[HSE06 hybrid DFT] an O vacancy near the interface of amorphous Al2O3 on amorphous SiO2, 0.6 Å into the amorphous Al2O3 from interface 1, at a site bonded to 1 Al + 1 Si (remark: one site in one model; a metastable level; this method missed its lab check): transition level above valence band of amorphous Al2O3 (+1/0) = 2.03 eV, transition level below conduction band of amorphous Al2O3 (+1/0) = 3.41 eV, transition level above valence band of amorphous SiO2 (+1/0) = 2.55 eV, transition level below conduction band of amorphous SiO2 (+1/0) = 4.92 eV